DFT results

formula, system, theory, remark, result
"Si(100)-(2×1), with one H on each dimer atom", "etch step (*Si)2(*SiH)Si(OH) + H2O(g) + NH3(g) → (*Si)2Si(OH)2 + *SiH2 + NH3(g) (H2O breaking the Si-Si dimer bond, with NH3 as the proton's relay), 1.18 nm² cell", ωB97M-V//r2SCAN+rVV10 with a CCSD(T) cluster correction, r2SCAN+rVV10 missed its lab check on barriers; a higher saddle may lie on the way; a lower path may exist; the saddle covers only part of the step, activation barrier (from the adsorbed state) 0.97 eV; transition-state energy (relative to the separated reactants) 0.13 eV; reverse barrier (from the adsorbed products) 1.82 eV
"alpha-cristobalite SiO2 (101) surface, single silanol coverage 4.9 /nm²", "reaction O-Hf(MeCp)2(OMe)* + H2O + H2O → O-Hf(MeCp)2(OH)* + MeOH + H2O (co-reactant's ligand exchange; following O-H* + Hf(MeCp)2Me(OMe) → O-Hf(MeCp)2(OMe)* + CH4; the grafted Hf is bonded to one O of the surface), surface cell area 1.63 nm²", RPBE//r2SCAN+rVV10, r2SCAN+rVV10 missed its lab check on barriers; a higher saddle may lie on the way, "activation barrier (from the adsorbed state) 0.98 eV; transition-state energy (relative to the separated reactants) 0.45 eV; reverse barrier (from the adsorbed products) 0.27 eV; overall barrier (largest rise from any state to a later one, desorption included) 0.98 eV"